{"formula": "O3 adsorbed on Ir(111), with a quarter layer of O in fcc hollows (2×2)", "case": "coverage 0.98 per nm², reacted: split into O2 (on Ir) and O (on Ir), 1 O-O bond opened", "xc": "vdW-DF2", "remark": "not checked against measurements; other products may be lower", "reactive adsorption energy from the gas (negative if exothermic) [eV]": -3.78}
{"formula": "amorphous mixed oxide of indium, gallium and zinc in the atomic proportions 1:2:1", "case": "O atom (neighbours Ga at 1.92 Å (which has 4 O), In at 2.14 Å (4 O), In at 2.17 Å (6 O); 1.97 Å from the defect) at an O vacancy holding one H (charge 0; as H on metal; the missing O was bonded to 1 In and 2 Ga; nearest metals In at 1.7 Å, Ga at 1.8 Å, In at 2.7 Å, Ga at 2.8 Å and Ga at 3.3 Å)", "xc": "LAK on r²SCAN geometries", "remark": "not checked against measurements; a learned potential made the glass; it may ionize in a larger cell; this form is never the stable one in HSE06", "isotropic ¹⁷O hyperfine coupling [MHz]": -71.0, "principal ¹⁷O hyperfine value (smallest in size) [MHz]": -56.0, "principal ¹⁷O hyperfine value (middle in size) [MHz]": -56.0, "principal ¹⁷O hyperfine value (largest in size) [MHz]": -100}
{"formula": "gaseous ZnMe(OSiMe3)", "case": "name: methyl(trimethylsiloxo)zinc", "xc": "ωB97M-V//ωB97X-D3(BJ)", "remark": "not checked against measurements; the ion is at best metastable", "adiabatic electron affinity [eV]": -0.07, "anion vertical detachment energy [eV]": 1.08}
{"formula": "TiSi", "sg": "Pnma", "case": "tungsten dopant on a titanium site", "xc": "r2SCAN", "relaxation volume (192-site supercell) [Å³]": -2.9, "distance from the defect atom to the nearest Si atom [Å]": 2.54, "Bader charge of the W defect atom [e]": 0.20}